{"formula": "BaY2ZnO5", "sg": "I4/mcm", "xc": "r2SCAN meta-GGA", "shear elastic modulus [GPa]": 75, "Young's modulus (Y) [GPa]": 192}
{"formula": "La2Sc2O", "sg": "P4/mmm, #123", "xc": "r²SCAN+rVV10", "shear elastic modulus [GPa]": 47, "Young's modulus (Y) [GPa]": 113}
{"formula": "Mg2CoZn3", "sg": "R-3m", "xc": "r2SCAN meta-GGA", "shear elastic modulus [GPa]": 58, "Young's modulus (Y) [GPa]": 141}
{"formula": "MnTi2F9", "sg": "P-3m1, #164", "xc": "r²SCAN+U", "shear elastic modulus [GPa]": 32, "Young's modulus (Y) [GPa]": 84}
{"formula": "SbAsTe3", "sg": "P21/m", "xc": "r²SCAN+rVV10", "shear elastic modulus [GPa]": 16, "Young's modulus (Y) [GPa]": 40}
{"formula": "TiFeCoSi", "sg": "F-43m, #216", "xc": "r2SCAN meta-GGA", "shear elastic modulus [GPa]": 128, "Young's modulus (Y) [GPa]": 319}
{"formula": "WC-type ZrSe", "sg": "P-6m2", "xc": "r2SCAN meta-GGA", "shear elastic modulus [GPa]": 78, "Young's modulus (Y) [GPa]": 193}
{"formula": "Ti3Co2Ga3", "sg": "P-62m, #189", "xc": "r2SCAN meta-GGA", "shear elastic modulus [GPa]": 84, "Young's modulus (Y) [GPa]": 212}
{"formula": "La2Mn2Co15", "sg": "R-3m, #166", "xc": "r2SCAN meta-GGA", "shear elastic modulus [GPa]": 46, "Young's modulus (Y) [GPa]": 123}
{"formula": "eta-AuSn4", "sg": "Ccce, #68", "xc": "r2SCAN meta-GGA", "shear elastic modulus [GPa]": 13, "Young's modulus (Y) [GPa]": 36, "experiment": "AuSn4 (phase not stated): Young's modulus = 71 GPa (resonance)"}
{"formula": "GaMoO4", "sg": "I41md", "xc": "r²SCAN+U", "shear elastic modulus [GPa]": 105, "Young's modulus (Y) [GPa]": 271}
{"formula": "GdVO4", "sg": "I41/a", "xc": "r2SCAN meta-GGA", "shear elastic modulus [GPa]": 61, "Young's modulus (Y) [GPa]": 162}
{"formula": "KC2O2N5", "sg": "P-1, #2", "xc": "r2SCAN meta-GGA", "shear elastic modulus [GPa]": 8, "Young's modulus (Y) [GPa]": 21}
{"formula": "ScSeBr", "sg": "Pmmn, #59", "xc": "r²SCAN+rVV10", "shear elastic modulus [GPa]": 21, "Young's modulus (Y) [GPa]": 50}
{"formula": "CaLaNi2", "sg": "Amm2, #38", "xc": "r2SCAN meta-GGA", "shear elastic modulus [GPa]": 19, "Young's modulus (Y) [GPa]": 51}
{"formula": "NbMo6", "sg": "R-3m", "xc": "r2SCAN meta-GGA", "shear elastic modulus [GPa]": 116, "Young's modulus (Y) [GPa]": 303}
{"formula": "Hf2TaVN2", "sg": "P4mm, #99", "xc": "r2SCAN meta-GGA", "shear elastic modulus [GPa]": 142, "Young's modulus (Y) [GPa]": 358}
{"formula": "Pb4RhSb3O13", "sg": "R3m, #160", "xc": "r2SCAN meta-GGA", "shear elastic modulus [GPa]": 79, "Young's modulus (Y) [GPa]": 201}
{"formula": "NaH2AsO4·H2O", "sg": "P212121, #19", "xc": "r2SCAN meta-GGA", "shear elastic modulus [GPa]": 18, "Young's modulus (Y) [GPa]": 46}
{"formula": "Gd2NiAs2", "sg": "P63/mmc, #194", "xc": "DFT (PBEsol)", "shear elastic modulus [GPa]": 51, "Young's modulus (Y) [GPa]": 130}
{"formula": "NaCuGe", "sg": "I4/mmm, #139", "xc": "r2SCAN meta-GGA", "shear elastic modulus [GPa]": 25, "Young's modulus (Y) [GPa]": 63}
{"formula": "Sr2CaPd", "sg": "Pnma, #62", "xc": "r2SCAN meta-GGA", "shear elastic modulus [GPa]": 11, "Young's modulus (Y) [GPa]": 28}
{"formula": "Ta4W", "sg": "I4/m, #87", "xc": "DFT (PBEsol)", "shear elastic modulus [GPa]": 77, "Young's modulus (Y) [GPa]": 207, "experiment": "Ta0.8W0.2 (alloy, Im-3m): Young's modulus = 269 GPa (polycrystal, powder metallurgy, read from smoothed curve)"}
{"formula": "Sc4O", "sg": "Cmm2, #35", "xc": "r2SCAN meta-GGA", "shear elastic modulus [GPa]": 45, "Young's modulus (Y) [GPa]": 114}